[TASK] Nb2O5 (space group Pmma): effective mass of electrons = 0.59 m_0; vs experiment: Nb2O5 (phase not stated): electron mass 3 m_e (density-of-states)
[LAK] 3R-MoSe2 (space group R3m), uniaxially strained by +1% along [0001]: effective mass of electrons = 0.59 m_0; vs experiment: MoSe2 (P63/mmc): electron mass 0.8 m_e (monolayer)
[r²SCAN+D3(BJ)] BaAt2 (space group P-3m1) (remark: doubtful): effective mass of electrons = 0.26 m_0
[DFT-r2SCAN] tetragonal ordered SrTe0.25Se0.75 (space group P4/mmm) (remark: doubtful): effective mass of electrons = 0.37 m_0
[mBJ] CO (space group Pnma): effective mass of electrons = 2.10 m_0
[DFT-HSE06] monoclinic Ga2S3, ε_biax = +2.4% in the (001) plane: effective mass of electrons = 0.29 m_0
[GAM] monoclinic ZrNaPO5 (space group C2/c), ε_biax = +3.6% in the (001) plane (remark: doubtful): effective mass of electrons = 1.79 m_0
[DFT-HSE06] monoclinic SnTi2Ca2O8 (space group C2/m), uniaxially strained by +1.5% along [001] (remark: doubtful): effective mass of electrons = 1.93 m_0
[r²SCAN+D4] triclinic C6Al2Cl10N2S4 (space group P-1), external pressure of 0.5 GPa (remark: doubtful): effective mass of electrons = 1.96 m_0
[DFT-r2SCAN] LaSH (space group P-6m2), at 3 GPa: effective mass of electrons = 0.40 m_0
[DFT-HSE06] trigonal SnZr2SrBa2O9 (space group P-3m1): effective mass of electrons = 0.74 m_0
[N12] Zn3P2O8 (space group P-1): effective mass of electrons = 0.46 m_0